Calculated properties

DFT-r2SCAN run on Nb1 Rh1 V1 (space group Imma) finished: ΔHf = -0.36 eV atom⁻¹
r2SCAN+rVV10 run on C17H19ClN2O (space group P-1) finished: ΔHf = -0.09 eV atom⁻¹
DFT-r2SCAN run on Au2 Mg1 Rh1 (space group P4/mmm) finished: ΔHf = -0.36 eV atom⁻¹
DFT-r2SCAN run on Am1 O6 Sr2 V1 (space group Fm-3m) finished: ΔHf = -2.96 eV atom⁻¹
r2SCAN+rVV10 run on RbPbYCl6 (space group P-31c) finished: ΔHf = -2.19 eV atom⁻¹
r2SCAN+rVV10 run on C8H22I6N2 (space group P-1) finished: ΔHf = -0.24 eV atom⁻¹
DFT-r2SCAN run on Pd6GaTe (space group P4/mmm) finished: ΔHf = -0.33 eV atom⁻¹
DFT-r2SCAN run on Cr5 In1 Se8 (space group F-43m) finished: ΔHf = -0.81 eV atom⁻¹
DFT-r2SCAN run on quaternary Heusler MnCoRhSn (space group F-43m) finished: ΔHf = -0.37 eV atom⁻¹
DFT-r2SCAN run on F6 Nb1 Ra1 (space group C2/m) finished: ΔHf = -3.65 eV atom⁻¹
r2SCAN+rVV10 run on Gd4 Se4 Te3 (space group C2/m) finished: ΔHf = -1.81 eV atom⁻¹
r2SCAN+rVV10 run on Cl8 Pb2 Ru1 (space group C2/m) finished: ΔHf = -1.11 eV atom⁻¹
DFT-r2SCAN run on Ca1 La3 Sn12 (space group P4/mmm) finished: ΔHf = -0.51 eV atom⁻¹
DFT-r2SCAN run on Al5 Rh1 V1 (space group P4/mmm) finished: ΔHf = -0.50 eV atom⁻¹
DFT-r2SCAN run on As1 Au1 Ca1 (space group P63/mmc) finished: ΔHf = -0.99 eV atom⁻¹
DFT-r2SCAN run on Ga3 Ir1 Sr1 (space group Cmcm) finished: ΔHf = -0.58 eV atom⁻¹
DFT-r2SCAN run on Cr21Fe2C6 (space group Fm-3m) finished: ΔHf = 0.12 eV atom⁻¹
r2SCAN+U run on Ac3 Cr4 La1 O12 (space group Pm) finished: ΔHf = -3.19 eV atom⁻¹
DFT-r2SCAN run on In3 Sc5 (space group P63/mcm) finished: ΔHf = -0.46 eV atom⁻¹
DFT-r2SCAN run on Ga1 O1 Sc4 Zn1 (space group Cmcm) finished: ΔHf = -1.20 eV atom⁻¹
DFT-r2SCAN run on Mg1 Rh4 Se8 (space group F-43m) finished: ΔHf = -0.57 eV atom⁻¹
DFT-r2SCAN run on Zr2FeSi2 (space group C2/m) finished: ΔHf = -0.80 eV atom⁻¹
DFT-r2SCAN run on Cr5 Rh1 (space group Cmmm) finished: ΔHf = 0.00 eV atom⁻¹
DFT-r2SCAN run on In4 Ir2 Mg1 (space group R-3m) finished: ΔHf = -0.25 eV atom⁻¹
DFT-r2SCAN run on Au2 Pt2 Y5 (space group Cmce) finished: ΔHf = -1.03 eV atom⁻¹
DFT-r2SCAN run on Nb4Al3 (space group P6/mmm) finished: ΔHf = -0.34 eV atom⁻¹
DFT-r2SCAN run on Zr2GaN (space group R-3m) finished: ΔHf = -1.23 eV atom⁻¹
DFT-r2SCAN run on Os2 Si3 (space group Pbcn) finished: ΔHf = -0.45 eV atom⁻¹ [expt.: formation enthalpy -0.429 eV/atom (298 K)]
r2SCAN+rVV10 run on C10H10BrO5P (space group P-1) finished: ΔHf = -0.52 eV atom⁻¹
r2SCAN+U+rVV10 run on VNICl3 (space group P-1) finished: ΔHf = -0.63 eV atom⁻¹
r2SCAN+U run on Ac2 Fe1 O8 Pu1 (space group P-1) finished: ΔHf = -2.82 eV atom⁻¹
DFT-r2SCAN run on Cu1 La1 Pt2 (space group R-3m) finished: ΔHf = -0.80 eV atom⁻¹